At the r²SCAN on r²SCAN+rVV10 geometries level, a Sb atom (in C2H6OSSb; bonded to O and S, and to O of the surface) of the adsorbed product of the step O-Sb(OEt)2* + H2S → O-Sb(OEt)(SH)* + EtOH (earlier: Sb(OEt)3 binds at O-H and loses OEt as EtOH) on SiO<sub>2</sub>(101) (α-cristobalite, single SiOH: 4.9 nm⁻²) (at a coverage of 0.61/nm²) (remark: the product may have lower forms) shows a ground-state Bader charge of Sb of 1.73 e.

According to r2SCAN meta-GGA, an added Sb atom in tantalum carbide (space group Fm-3m, cubic) (in a C site, the original C pushed off it) has a q<sub>Bader</sub>(Sb) of -0.36 e, a local magnetic moment on Sb of 0 μB, a relaxation volume of 30.3 Å3, a closest Sb-C contact of 2.10 angstrom and a closest Sb-Ta contact of 2.54 angstrom.

According to r2SCAN meta-GGA, Sb migration by the vacancy mechanism in RuTi (space group Pm-3m) (on Ru's site, paired with a vacancy of Ru) (remark: a structure wasn't relaxed in its final electronic state) has a q<sub>Bader</sub>(Sb) at the transition state of -1.04 e, a μ(Sb) at the transition state of 0 μB, a relaxation volume at the saddle point of 9.5 Å3, a shortest Sb-Ti interatomic distance at the saddle point of 2.74 angstrom and a shortest Sb-Ru interatomic distance at the saddle point of 3.01 angstrom.

According to r2SCAN meta-GGA, Sb on Al's site in OsAl (space group Pm-3m) has a q<sub>Bader</sub>(Sb) of 0.72 e, a local magnetic moment on Sb of 0 μB, a relaxation volume of 6.5 Å3, a closest Sb-Os contact of 2.63 angstrom and a closest Sb-Al contact of 3.05 angstrom.

At the r2SCAN meta-GGA level, an added Sb atom in a-W<sub>50</sub>Si<sub>20</sub>N<sub>30</sub> (initially placed in the largest voids and relaxed, averaged over sites) (remark: a learned potential made the glass) shows a q<sub>Bader</sub>(Sb) at the energy minimum of -0.11 e, a Bader atomic volume of Sb in the relaxed resting position of 20.9 Å3, a magnetic moment of Sb at its equilibrium site of 0 μB and a distance from Sb to its nearest neighbor at rest of 2.58 angstrom.

According to r2SCAN meta-GGA, one additional Sb atom in an sp²-bonded amorphous BN network (for q = +3, averaged over cells with only the lowest-energy site of each counted) (remark: the glass is a bond-switching model) has a QTAIM charge of Sb of 1.70 e and a spin moment of the whole cell (N↑ − N↓) of 0.0 μB.